{"compound": "Si", "space_group": "Fd3̄m, No. 227", "system": "Si-site Be impurity at the 90-degree Shockley partial dislocation, Burgers vector 1/6⟨112⟩, line along ⟨110⟩, glide plane (111), core structure: glide set, with the single-period reconstruction, one defect per 15.4 Å of line", "method": "dielectric-dependent r²SCAN hybrid on r²SCAN geometries", "remark": "the same calculation in r2SCAN missed its lab check; the clean core has a lower form, which was corrected for", "binding energy to the dislocation (positive if they attract, Fermi level at mid-gap, charge 0 at the core and -2 in the bulk) [eV]": 0.74}
{"compound": "4H-SiC", "space_group": "P6₃mc, No. 186", "system": "(Sc_Si + V_C) complex, 4H polytype, charge -2, spin 1/2, on the hexagonal site of C and the quasi-cubic site of Si, about Cs symmetry, nucleus: Si with 3 C at 1.90 to 1.95 Å, 2.73 Å from the atom with the most spin, mean of 2 alike", "method": "r²SCAN on HSE06 geometries", "net spin on the atom (in its Voronoi cell) [electrons]": 0.209}
{"compound": "isolated Fe adatom on the bare InP(110) surface", "method": "HSE06//r²SCAN+rVV10", "remark": "the same calculation in r2SCAN+rVV10 missed its lab check on barriers; the adatom is metastable, as it's lower once it enters or rearranges the surface; it may sink or react before it hops; it lies within the top layers, so is no ordinary adatom; functionals disagree on its spin", "hopping diffusion barrier in the easiest direction [eV]": 0.207, "hopping diffusion barrier in the second easiest direction [eV]": 0.749}
{"compound": "H₂O adsorbed on Ru(101̄5) with a precoverage of 5.9 C₂H₅ nm⁻²", "system": "1.35 nm² surface supercell", "method": "rev-vdW-DF2", "remark": "this method missed its lab check on clean surfaces; the layer has a lower arrangement that the search missed; the search may have missed a lower arrangement of the layer; it binds differently on the clean surface", "change in adsorption energy from the clean surface (positive if weaker) [eV]": 0.50}
{"compound": "reaction Al(CH3CH(CH2)CH3)(iPr-amd)* → Al(iPr-amd)* + CH3CH(CH2)CH3* on Al-terminated NiAl(100)", "system": "iPr-amd: N,N'-diisopropylacetamidinate", "method": "harmonic transition-state theory on r²SCAN+rVV10//rev-vdW-DF2", "remark": "the same calculation in rev-vdW-DF2 missed its lab check on barriers", "log10 of the forward rate constant in s⁻¹ (200 °C)": -3.3, "log10 of the forward rate constant in s⁻¹ (300 °C)": -0.4, "log10 of the forward rate constant in s⁻¹ (400 °C)": 1.6, "log10 of the backward rate constant in s⁻¹ (300 °C, per site at unit coverages)": -2.1}
{"compound": "(2×1) Si₀.₅Ge₀.₅(100) with one chlorine atom chemisorbed on each atom of the surface dimers", "system": "etch step (*Ge)GeCl3 → *GeCl + GeCl2(g) (GeCl2 leaving; once the site has reacted with 2 HCl), Ge site (starting bonds Cl 2.15, Cl 2.15, Cl 2.16, Ge 2.49 Å) whose 2.15 Å and 2.49 Å bonds are both broken, cell area 1.22 nm²", "method": "transition-state theory on RPBE//r²SCAN+rVV10", "remark": "r2SCAN+rVV10 missed its lab check on barriers; includes the strain of a crowded layer; one random arrangement of the alloy", "log10 of the rate constant of crossing the barrier in s⁻¹ (25 °C)": 1.7, "log10 of the rate constant of crossing the barrier in s⁻¹ (250 °C)": 6.7, "log10 of the rate constant of crossing the barrier in s⁻¹ (600 °C)": 9.4}
{"compound": "pristine W(110)", "system": "C atom (bonded to H and 2 C, and to W of the surface; one of 2 alike) of intact adsorbed Pt(MeCp)Me3, 0.88 nm⁻² coverage", "method": "PBEsol ΔSCF on r²SCAN+rVV10 geometries", "remark": "its lab check passed, but had no case like this; partly dissociated, with a bond stretched by over 18%; at best metastable, as a reacted form is lower", "core-level C 1s binding energy (from the Fermi level, calibrated to one measured line) [eV]": 283.81}
{"compound": "hydroxylated m-HfO₂(001) at a bridging OH coverage of 7.6 nm⁻²", "system": "B atom (in B2H6; bonded to 3 H, and to O of the surface) of reacted B2H6 (rearranged), 0.95 nm⁻² coverage", "method": "r²SCAN ΔSCF on r²SCAN+rVV10 geometries", "remark": "its lab check passed, but had no case like this; other products may be lower", "core-level B 1s binding energy (from the vacuum level of the adsorbate-free surface, calibrated to one measured line) [eV]": 194.94}
{"compound": "Ta₃N₅", "space_group": "Cmcm, No. 63", "system": "K_Ta defect, 8f Wyckoff site, 6 N neighbours at a mean 2.09 Å, Δμ_K = -0.75 eV, Δμ_Ta = -1.68 eV", "method": "r²SCAN with HSE06 band edges", "remark": "a lower state may be missing; not converged with the cell's size; not checked against measurements", "formation energy with Fermi level at valence band top (charge 0) [eV]": 7.62, "formation energy with Fermi level at valence band top (charge -1) [eV]": 8.60, "formation energy with Fermi level at valence band top (charge -4) [eV]": 13.04}
{"compound": "zinc-blende GaP", "space_group": "F4̄3m, No. 216", "system": "Hᵢ defect, spin-polarized, total moment 1 μB at charge state 0 and 0 μB at charge state -1, not the lowest-energy structure but a metastable one at charge state -1", "method": "HSE06", "remark": "one charge is never the lowest (negative U); such values missed their lab check", "emission width at 0 K (electron capture at charge 0) [eV]": 0.17, "emission width at 0 K (hole capture at charge -1) [eV]": 0.18}
{"compound": "V_O + 2H defect close to the Al₂O₃/Al₀.₂₅Ga₀.₇₅N(0001) interface", "system": "Al₂O₃/Al₀.₂₅Ga₀.₇₅N interface #1 (Ga-polar, (0001)), 0.8 Å on the amorphous Al₂O₃ side", "method": "r²SCAN", "remark": "one site in one model; not checked against measurements", "binding energy (positive if bound) relative to 2 free H atoms (charge 0 before and after) [eV]": 4.68, "binding energy (positive if bound) relative to 2 free H atoms (Fermi level at the CBM of Al0.25Ga0.75N) [eV]": 4.68}
{"compound": "amorphous Si₄₀O₄₀N₁₈C₁₀H₁₄ cell representing SiOCN with 11 at.% H", "system": "reaction Si-O + CH3OH → Si-OCH3 + H-O of one molecule with one Si-O bond, representative 1.64 Å Si–O bond in the empty glass, attacked Si with 2 O + 2 C, leaving O with 2 Si at 120° to the bond", "method": "r²SCAN+rVV10", "remark": "the glass is a bond-switching model", "Bader charge of the attacked Si [e]": 2.98, "Bader charge of the leaving O [e]": -1.63}